regular Si-Si bond with added H and Cl near the interface of SiO2 on Si0.75Ge0.25(001) strained to Si, located in Si$_{0.75}$Ge$_{0.25}$, interface 1 at a distance of 1.6 Å by HISS (remark: one site in one model; not checked against measurements) → passivation ΔE referenced to molecular H$_{2}$ and Cl$_{2}$, midgap Fermi level of Si$_{0.75}$Ge$_{0.25}$, negative if exothermic -0.27 eV, passivation reaction energy (negative if exothermic) from HCl (Fermi level at mid-gap of Si0.75Ge0.25) 0.74 eV